compound, space group, system, theory, result
N4 Zn1 Zr8, I4/m, anion: N, r2SCAN, energy change on hydrolysis to give NH3 -2.83 eV per H₂O
C1 Ga1 Mo1 Ti1, P-3m1, -, r2SCAN, G 122 GPa; E-modulus 297 GPa
Cs1 Se4 Y1, P4/nbm, -, HSE06, computed smallest valence-to-conduction band separation at the same k-point 1.97 eV; computed SOC-corrected band gap 1.27 eV
luzonite-type In3GaAs4, P-43m, -, a search for surface states (r2SCAN+rVV10), surface band gap (semilocal DFT) 0.26 eV
Pd9 Ta2 Zr1, I4/mmm, -, r2SCAN, magnetic moment per atom 0.0 μB per atom
Ag3 O8 P2 Sc1, C2/m, -, r2SCAN+rVV10, volume per atom 12 Å³ per atom
Ba3 O7 Sn2, I4/mmm, (001)-oriented surface, r2SCAN+rVV10, ionization potential 4.0 eV
As4 Be1 Cd1 Ge2, I-4, F_i center, "the study of a defect (r2SCAN, against HSE06's band edges)", defect formation energy at mid-gap under the most favorable growth conditions 2.28 eV; midgap interstitial formation energy E_form relative to the elemental phase -2.58 eV
Ga1 O6 Sc3, Ia-3, -, PBEsol, bulk modulus K 181 GPa
Ba1 Pd2 Sb1, Pnma, -, r2SCAN, volume per atom 24 Å³ per atom
Ge1 Ho1 Pt1, Pnma, "V_Ho^{0} center, Ho-rich", r2SCAN, ΔEf 4.0 eV
Ga1 Nb8 O32 Y7, P1, -, r2SCANh, computed energy gap 4.7 eV